{"formula": "wolframite-type scandium tantalate", "case": "substitutional Pr impurity at the Sc site", "xc": "hybrid DFT (HSE06)", "remark": "4f levels left out", "transition level (4+/0) above Ev [eV]": 0.74, "transition level (4+/0) below Ec [eV]": 5.08}